| Crystal | Symmetry | System | Theory | Calculated band gap [eV] |
|---|---|---|---|---|
| trigonal TiTaWCo₉ | P3m1 | +1.2% strain applied along the [0001] axis | DFT (PBEsol) | 0.00 |
| HfZr2O6 | C2 | on the lattice of HfTi2O6 | B3LYP | 6.48 |
| BaPbTi2O6 | P4/mmm | -1% biaxial strain in the (110) plane | DFT (PBEsol) | 1.80 |
| monoclinic HfNbSn₂S₈ | Cm | - | PBE+D3(BJ) | 0.00 |